First-principles data

[PBE+D3(BJ)] monoclinic TiReS2Se2 [Pm, No. 6], +2% biaxial strain in the (001) plane: lattice parameter a = 5.946 Å, b-axis lattice constant = 3.238 Å, unit-cell edge length c = 12.05 Å, calculated density = 6.533 g/cm3, mean nearest-neighbour distance = 2.444 Å, shortest Ti nearest-neighbour distance = 2.396 Å
[CHGNet 0.3.0 (machine-learned potential)] monoclinic Si3GeC2 [Cc, No. 9], -1.2% biaxial strain in the (001) plane: strain energy Es = 3.265 meV per atom, mean in-plane stress σ∥ (positive = tensile) = -3.358 GPa